compound; space group; case; theory; remark; mean electron effective mass [m_e]
C₆H₁₄F₂N₂O₁₀Sn₂; P-1; pressurized to 1 GPa; rVV10; doubtful; 3.00